Formula  Symmetry  Case  Theory  Result
InAl3Ga2N6  Cm  +3% biaxial strain in the (001) plane  PBEsol  ε$_s$ 10.9
Bi3SbSe2Te4  R3m  -1.5% uniaxial strain along [1-100]  PET-OMat-S+D3(BJ) (machine-learned potential)  E(ε) − E(0) 0.823 meV atom⁻¹; uniaxial stress (tension positive) -0.545 GPa